Calculated properties

Compound & Case & Method & Remark & Result \\
\hline
θ-TaN(0001), with a full layer of NH in the places of the next N & reaction N-H* + Hf(NMe2)4 → N-Hf(NMe2)3* + HNMe2 (Hf(NMe2)4 = tetrakis(dimethylamido)hafnium), 0.89 nm² cell & optB88-vdW//r2SCAN+rVV10 & not checked against measurements; its electronic state is in doubt & reaction energy to the fully separated products, referenced to the separated reactants -0.91 eV; overall reaction energy, separated reactants to separated products (annealed surface) -1.19 eV \\
amorphous InGaZnO4 with 6.9 OH per nm² & reaction O-H* + Hf(MeCp)2Me(OMe) → O-Hf(MeCp)2(OMe)* + CH4 (Hf(MeCp)2Me(OMe) = methoxo(methyl)bis(methylcyclopentadienyl)hafnium), 1.16 nm² cell, gas at 10 Pa & transition-state theory on ωB97M-V//r2SCAN+rVV10 & r2SCAN+rVV10 missed its lab check on sticking probabilities; one patch of a glass that a learned potential made; the slab has a lower form & common logarithm of the net per-site reaction rate in s⁻¹ at 150 °C, competition from other reactions ignored 4.1; common logarithm of the net per-site reaction rate in s⁻¹ at 250 °C, competition from other reactions ignored 3.6; common logarithm of the net per-site reaction rate in s⁻¹ at 350 °C, competition from other reactions ignored 2.3; common logarithm of the net per-site reaction rate in s⁻¹ at 450 °C, competition from other reactions ignored 1.2 \\
clean (100) surface of TiN & MoO2Cl2 adsorbed on a full inhibitor layer of butylsilane (bound by SiH3(nBu) → SiC4H11* + ½ H2; 5.6 per nm²), at a gas pressure of 10 Pa, in a 1.78 nm² simulation cell & transition-state theory on optB88-vdW//r2SCAN+rVV10 & not checked against measurements; it binds more strongly between the inhibitors; with estimated vibrations & log₁₀ of the equilibrium fractional surface coverage of the undissociated molecule at 400 °C, reactions excluded -10.5 \\
amorphous HfO2 with 6.7 OH per nm² & reaction [C5H7O2]* + HfCpCl3 → Cl* + [C5H7O2]Hf(C5H5)Cl2* (HfCpCl3 = trichloro(cyclopentadienyl)hafnium) at a full inhibitor layer of acetylacetone (enol) (bound by Hacac + OH* → C5H7O2* + H2O; 3.3 per nm²), 1.19 nm² cell, gas at 10 Pa & transition-state theory on ωB97M-V//r2SCAN+rVV10 & not checked against measurements; from a constrained structure, not a true saddle; one patch of a glass that a learned potential made; the true top may be higher; with estimated vibrations & Arrhenius activation energy for reaction from the adsorbed state (250 °C) 1.21 eV; log10 k_fwd (k_fwd in s⁻¹, adsorbed reactant) at 250 °C 0.3; log10 of the one-way (forward) rate per site in s⁻¹ at 250 °C, with no reverse reaction -7.9 \\
NiSi(010) without adsorbates, in the Pnma convention that takes b as the shortest axis & reaction Ru(EtCp)2 → C14H17Ru* + H* (by C-H scission; Ru(EtCp)2 = bis(ethylcyclopentadienyl)ruthenium) at a full inhibitor layer of aniline (bound by aniline → C6H6N* + H*; 2.7 per nm²), less one molecule per cell,, 1.13 nm² surface unit cell & r2SCAN+rVV10 & not checked against measurements; the slab has a lower form & apparent activation energy relative to the separated reactants 0.14 eV; increase in TS energy caused by the inhibitor, relative to the uninhibited surface, each at its best site 1.48 eV; ΔE_rxn (separated reactants → adsorbed products) 0.06 eV \\
Mo(110) surface covered by half a monolayer of oxygen on triply coordinated sites in a (2×1) pattern & reaction Ru(EtCp)2 → C14H17Ru* + H* (by C-H scission, on the surface's metal atoms; Ru(EtCp)2 = bis(ethylcyclopentadienyl)ruthenium) at a full inhibitor layer of butanethiol (bound by BuSH → C4H9S* + ½ H2; 5.0 per nm²), at a gas pressure of 10 Pa, in a 1.82 nm² simulation cell & transition-state theory on rev-vdW-DF2//r2SCAN+rVV10 & not checked against measurements; a structure isn't fully relaxed; from a constrained structure, not a true saddle; the final products' energy is unknown; with estimated vibrations & common logarithm of the net per-site reaction rate in s⁻¹ at 150 °C, competition from other reactions ignored -41.7; common logarithm of the net per-site reaction rate in s⁻¹ at 250 °C, competition from other reactions ignored -33.9; common logarithm of the net per-site reaction rate in s⁻¹ at 350 °C, competition from other reactions ignored -28.6 \\
O-MoOF3*-bearing amorphous MoO3 surface (4.1 OH per nm², representing native MoOx) formed by O-H* + MoOF4 → O-MoOF3* + HF & reaction MoOF3* + H2 → MoHF3(OH)*, 1.46 nm² surface unit cell & r2SCAN+rVV10 & not checked against measurements; from a constrained structure, not a true saddle; one patch of a glass that a learned potential made; the precursor's own reaction is doubtful & apparent activation energy relative to the separated reactants 2.08 eV \\
clean amorphous Al2O3 & reaction [C6H6N]* + Ru(tmm)(CO)3 → [C6H6N]Ru(tmm)(CO)2* + CO (Ru(tmm)(CO)3 = tricarbonyl(trimethylenemethane)ruthenium) at a full inhibitor layer of aniline (bound by aniline → C6H6N* + H*; 2.7 per nm²), less one molecule per cell,, 1.11 nm² surface unit cell & HSE06-D3(BJ)//r2SCAN+rVV10 & not checked against measurements; from a constrained structure, not a true saddle; one patch of a glass that a learned potential made & apparent activation energy relative to the separated reactants 1.65 eV; reaction barrier from the adsorbed state 2.73 eV \\
amorphous SiO2 with 4.1 OH per nm² & reaction O-H* + HfCl4 → O-HfCl3* + HCl at a full inhibitor layer of benzoic acid (bound by PhCOOH + OH* → C7H5O2* + H2O; 3.4 per nm²), less one molecule per cell,, 1.45 nm² cell & r2SCAN+rVV10 & one patch of a glass that a learned potential made; the slab has a lower form & Bader partial charge on the reacting O atom in the transition-state structure -1.51 e; Bader partial charge on the reacting H atom in the transition-state structure 0.42 e; Bader partial charge on the reacting Hf atom in the transition-state structure 2.57 e; Bader partial charge on the reacting Cl atom in the transition-state structure -0.41 e \\
bare C54 TiSi2(001) surface & reaction C5H4N* + H2 → pyridine + H* at a full inhibitor layer of pyridine (bound by pyridine → C5H4N* + H*; 3.8 per nm²), 1.57 nm² surface unit cell & optB88-vdW//r2SCAN+rVV10 & r2SCAN+rVV10 missed its lab check on layers' densities and losses; a higher saddle may lie on the way; other bonds change too; the slab has a lower form & reaction barrier from the adsorbed state 1.34 eV; apparent activation energy relative to the separated reactants 1.24 eV \\
W(110) surface covered by half a monolayer of oxygen on triply coordinated sites in a (2×1) pattern & reaction MoO2Cl2 → MoOCl2* + O*, 1.13 nm² surface unit cell & r2SCAN+rVV10 & this method missed its lab check on barriers; a higher saddle may lie on the way; a structure isn't fully relaxed; the path was followed in a higher electronic state & apparent activation energy relative to the separated reactants -2.23 eV \\
clean (100) surface of TiC & reaction Ru(dmbd)(CO)3 → Ru(dmbd)(CO)2* + CO* (Ru(dmbd)(CO)3 = tricarbonyl(2,3-dimethylbutadiene)ruthenium), 1.21 nm² surface unit cell & optB88-vdW//r2SCAN+rVV10 & r2SCAN+rVV10 missed its lab check on barriers & reaction barrier from the adsorbed state 0.92 eV; apparent activation energy relative to the separated reactants -0.90 eV \\
Ru (0001), bare & tricarbonyl(trimethylenemethane)ruthenium adsorbed on a full inhibitor layer of octylphosphonic acid (bound by OctPO3H2 → PC8H18O3* + ½ H2; 5.7 per nm²), 1.57 nm² surface unit cell & optB88-vdW//r2SCAN+rVV10 & not checked against measurements & E_ads of the molecule (negative = bound) -0.47 eV \\
amorphous Si3N4 with 4.3 NH2 and 4.3 NH per nm² & tetrakis(dimethylamido)hafnium adsorbed on a full inhibitor layer of octylphosphonic acid (bound by OctPO3H2 + NH2* → PC8H18O3* + NH3; 4.3 per nm²), 1.16 nm² cell & HSE06-D3(BJ)//r2SCAN+rVV10 & not checked against measurements; one patch of a glass that a learned potential made; the slab has a lower form & E_ads of the molecule (negative = bound) -0.59 eV \\
clean CoSi2(111) whose top three atomic planes are Si, Co and Si, in that order & MoCl5 adsorbed, 1.10 nm² surface unit cell & optB88-vdW//r2SCAN+rVV10 & not checked against measurements; a lower, reacted state exists & E_ads of the molecule (negative = bound) -2.33 eV \\
disordered RuO2 layer on Ru(0001), with 3.8 OH per nm² (a model of ruthenium's native oxide), carrying the product of O-H* + MoO2Br2 → O-MoO2Br* + HBr & H2 adsorbed, 1.57 nm² surface unit cell & rev-vdW-DF2//r2SCAN+rVV10 & not checked against measurements; its electronic state is in doubt; one patch of a glass that a learned potential made & E_ads of the molecule (negative = bound) -0.10 eV \\